Calculated properties

## Ni2SSe2 (R-3m)
DFT (LDA) results
mean density of states in a window of roughly ±0.2 eV centred on E_F: 0.627 states/eV per atom

## Zr2Au4Ag3 (C2/m)
DFT-r2SCAN results
mean density of states in a window of roughly ±0.2 eV centred on E_F: 0.392 states/eV per atom

## perovskite-type Mn4C (Pm-3m)
DFT (LDA) results
remark: doubtful: the run may have ended in a false, metastable or unconverged electronic or spin state
mean density of states in a window of roughly ±0.2 eV centred on E_F: 1.289 states/eV per atom
largest atomic spin magnetic moment: 0.000 μ_B

## SnPt₂S₂Se₄ (#156), +2.4% uniaxial strain along [1-100]
DFT-r2SCAN results
remark: doubtful: the average over energy may be far from the value at the Fermi level itself, and can even change the other way
mean density of states in a window of roughly ±0.2 eV centred on E_F: 0.101 states/eV per atom

## Zr₂TiMoSi₄ (#6)
LAK results
mean density of states in a window of roughly ±0.2 eV centred on E_F: 0.462 states/eV per atom

## SrAg₃Al₂ (#191), +1.5% uniaxial strain along [0001]
DFT-PBEsol results
mean density of states in a window of roughly ±0.2 eV centred on E_F: 0.469 states/eV per atom
E_strained − E_unstrained: 1.656 meV/atom
stress along the uniaxial loading direction (positive for tension): 1.631 GPa

## TiAlBr6 (R-3)
rVV10 results
mean density of states in a window of roughly ±0.2 eV centred on E_F: 0.544 states/eV per atom
spin polarization near the Fermi level: 99.97 %
largest atomic spin magnetic moment: 0.870 μ_B

## ScNi₅ (#191), +6.75% shear strain between [1-100] and [11-20]
DFT (LDA) results
mean density of states in a window of roughly ±0.2 eV centred on E_F: 1.007 states/eV per atom
spin polarization near the Fermi level: -23.79 %
largest atomic spin magnetic moment: 0.339 μ_B